First-principles data

When one additional Rh atom in an amorphous SiOₓ network with x = 1.75 (charge +3, mean over cells' lowest sites) is calculated with DFT (r2SCAN) (remark: this method missed its lab check; the glass is a bond-switching model; charge or spin leaves the guest in some cells; an electronic state is unsure), the nearest-neighbour distance from Rh is 2.17 Å.